trigonal Fe5Ge(10-12) surface (P-3m1, #164) was studied in r²SCAN, where its surface energy per unit area equals 2.16 J m-2.
Within r²SCAN, antiperovskite GaFe3C(0001) surface is found to have a surface energy per unit area of 2.18 J m-2.
Within r²SCAN, the (011) surface of BaSrPb2O6 (Pmn21) is found to have a surface energy per unit area of 0.95 J m-2.
rhombohedral Al13Fe3(12-32) surface (R3c, #161) (spin-unpolarized) was studied in r²SCAN, where its surface energy per unit area equals 1.50 J m-2.